MoNbTe3I [Pmmn] | r2SCAN+rVV10 | ρ 7.22 g/cm^3 | energy above the convex hull of competing phases 37 meV per atom | atomization energy per atom 4.06 eV atom⁻¹